Computed values

- GaN:Mg,O (rock salt, Mg cation fraction 2.08%, O anion fraction 2.08%), 0 GPa, Ga47MgN47O quasirandom supercell, single configuration: DFT-PBEsol (remark: not checked against measurements) lattice constant a 4.222 Å
- ligand redistribution In(CH3)3(g) + SiH2I2(g) → In(CH3)2I(g) + SiH2ICH3(g): transition-state theory with Eckart tunneling on r²SCAN-D4//ωB97X-D3(BJ) (remark: not checked against measurements) log10 of the rate constant in cm³ molecule⁻¹ s⁻¹ (100 °C, high-pressure limit) -24.6, log10 of the rate constant in cm³ molecule⁻¹ s⁻¹ (200 °C, high-pressure limit) -22.7, log10 of the rate constant in cm³ molecule⁻¹ s⁻¹ (300 °C, high-pressure limit) -21.5, log10 of the rate constant in cm³ molecule⁻¹ s⁻¹ (400 °C, high-pressure limit) -20.6
- m-HfO2(010) with TiN(001) top and bottom electrodes, O atom (bonded to 3 Hf at 2.12 to 2.18 Å and 1 Ti at 2.25 Å; 5.1 Å from the defect's centre; 2.2 Å into the monoclinic HfO2(010) from the electrode's outer plane) at an O vacancy (4.2 Å into the monoclinic HfO2(010) from the electrode's outer plane) in a stack: r²SCAN ΔSCF (remark: atoms' shifts narrowly missed their lab check; one small model of the interface; the stack has a lower, rebuilt form; atoms move off their sites; the shift's zero is unsure by a few tenths of an eV) core-level O 1s binding-energy shift (relative to the mean line 3 to 5.5 Å from the metal in the monoclinic HfO2(010) without the defect) 0.39 eV
- one Ir atom on free-standing monolayer h-BN with a 21.8° tilt boundary of pentagons and heptagons, with B-B bonds: HSE06+rVV10 on r²SCAN+rVV10 geometries (remark: not checked against measurements) barrier to pass through the sheet from where it lands (from above) 2.96 eV, barrier to pass through the sheet from where it lands (from below) 2.96 eV
- nonpolar layered hexagonal GaN in which the layers are held flat, calcium substitutes for 6.25% of the cations and 2.08% of the nitrogen sites are left empty to compensate, 0 GPa, Ga45Ca3N47 quasirandom supercell, single configuration: HSE06 on r²SCAN+rVV10 geometries (remark: not checked against measurements) energy relative to the wurtzite phase 408.7 meV per formula unit
- α-quartz SiO2 [P3221], Al on Si's site next to a vacancy of O, charge +1, atom: Al with 3 O at 1.65 to 1.68 Å, part of the defect: PBEsol ΔSCF on r²SCAN geometries (remark: such values missed their lab check, which had only other elements; an unsure alignment) core-level Al 2p binding-energy shift (relative to Al on Si's site at charge -1) 3.08 eV
- hydroxylated α-Al2O3(0001) surface with 15.3 bridging OH groups per nm², C atom (in C6H16HfN2; bonded to 3 H and C; one of 2 alike) of the adsorbed product of the step O-H* + O-Hf(NEtMe)3* → (O)2Hf(NEtMe)2* + HNEtMe (earlier: Hf(NEtMe)4 binds at O-H and loses NEtMe as HNEtMe), coverage 0.73 × 10¹⁴ cm⁻²: r²SCAN+rVV10 (remark: the product may have lower forms) shortest bond length C-H 1.09 Å, longest bond length C-H 1.10 Å, bond length C-C 1.52 Å, height above the adsorbate-free surface's top heavy atom 3.1 Å
- gaseous GaCl3(AsH3), name: (arsine)trichlorogallium: ωB97X-D3(BJ) zero-point energy 0.791 eV, lowest harmonic wavenumber 54 cm-1, highest harmonic wavenumber 2371 cm-1